r2SCAN meta-GGA predicts that β-OsP4 (P-1) has a volume per atom of 15.7 Å^3/atom.
r2SCAN meta-GGA gives Mn<sub>3</sub>Ni<sub>2</sub> (No. 123) a volume per atom of 12.9 Å^3/atom.